At the LDA level, SnGeO3 [P-31m] shows an electron effective mass of 0.47 m0. According to LMBJ, β-tridymite silicon dioxide ([11̄00], [0001] shear strain component = +3.6%) has an electron effective mass of 0.59 m0. Experiment gives SiO2 (amorphous) an electron mass of 0.5 m_e (film, tunnelling effective mass, thermally grown thin oxide, Fowler-Nordheim tunnelling). At the r²SCAN level, Zn₃STe₂ [P3m1] shows an electron effective mass of 0.17 m0. At the r²SCAN level, AlIrNbLi [F4̄3m] (remark: doubtful: the gap is so narrow that the bands may be inverted) shows an electron effective mass of 0.26 m0.